With HLE17, we obtain for CrAlS3 (space group Cmc21, #36) (in the unit cell of CrAlSe3) a net magnetic moment μ of 0.6 μB/atom.
With PBEsol+SOC, we obtain for Mn2Sn (space group P4/nmm, #129) (remark: doubtful) a net magnetic moment μ of 0.5 μB/atom. Experimentally, Mn2Sn (P63/mmc) has a saturation moment per atom of 0.9 μB.
With GGA-PBEsol, we obtain for Cs2KMoBr6 (space group Fm-3m, #225) (in the unit cell of Cs2KMoCl6) a net magnetic moment μ of 0.3 μB/atom.
Calculations on NaDyS2 (space group R-3m, #166) with DFT-LDA yield a net magnetic moment μ of 1.2 μB/atom.
Calculations on Hf2Mn3Fe (space group R-3m, #166) with PBEsol+SOC yield a net magnetic moment μ of 0.5 μB/atom.
With OFR2, we obtain for W2Co3Al (space group Cmmm, #65) (in the unit cell of Ti2Co3Al) a net magnetic moment μ of 0.9 μB/atom.
Calculations on Mn3Pd (space group Pm-3m, #221) with optB88-vdW yield a net magnetic moment μ of 0.3 μB/atom.
With MN15-L, we obtain for TaRhAuMn (space group I-4m2, #119) a net magnetic moment μ of 0.0 μB/atom.
With PBEsol+U, we obtain for NiSiO3 (space group R-3, #148) (-2.25% axial strain in the [0001] direction) a net magnetic moment μ of 0.4 μB/atom.
Calculations on MgCeSn (space group I4/mmm, #139) (ε_biax = +1% in the (100) plane) with LDA+SOC yield a net magnetic moment μ of 0.3 μB/atom.
Calculations on RhAu (space group I41/amd, #141) with WC yield a net magnetic moment μ of 0.5 μB/atom.
Calculations on Ni2CuAl4 (space group I4/mmm, #139) (in the unit cell of Ni2CuZn4) with r2SCAN+rVV10 yield a net magnetic moment μ of 0.0 μB/atom.
Calculations on Mo3S4Se2 (space group Cm, #8) (in the unit cell of Hf3S4Se2) with rVV10 yield a net magnetic moment μ of 0.2 μB/atom.
With rVV10, we obtain for MoTlOCl4 (space group C2, #5) (ε_biax = -0.75% in the (100) plane) a net magnetic moment μ of 0.1 μB/atom.
With PBEsol+SOC, we obtain for Pr2Mn4Si3Ge (space group Amm2, #38) (remark: doubtful) a net magnetic moment μ of 1.0 μB/atom.
With HSE, we obtain for Ba2IrPdO6 (space group Fm-3m, #225) (remark: not the ground state) a net magnetic moment μ of 0.5 μB/atom.
Calculations on LaTi2InC (space group P4/mmm, #123) with SCAN+rVV10 yield a net magnetic moment μ of 0.3 μB/atom.
With PBEsol+SOC, we obtain for CoNiIn2 (space group P4/mmm, #123) a net magnetic moment μ of 0.2 μB/atom.
Calculations on Mo2SSe3 (space group C2/m, #12) (in the unit cell of Zr2SSe3) with r2SCAN+rVV10 yield a net magnetic moment μ of 0.5 μB/atom.
Calculations on CoPtBr6 (space group R-3, #148) with GGA-PBEsol yield a net magnetic moment μ of 0.4 μB/atom.
Calculations on VMoO5 (space group P4/n, #85) with r2SCAN+D3(BJ) yield a net magnetic moment μ of 0.1 μB/atom.
With r²SCAN, we obtain for GeVTe3 (space group R-3, #148) a net magnetic moment μ of 0.4 μB/atom.
With mTASK, we obtain for MnCuZn6 (space group P4/mmm, #123) (ε_biax = +1% in the (001) plane) a net magnetic moment μ of 0.5 μB/atom.
With vdW-DF-cx, we obtain for HfSc2Mn3Ge3 (space group Amm2, #38) a net magnetic moment μ of 0.8 μB/atom.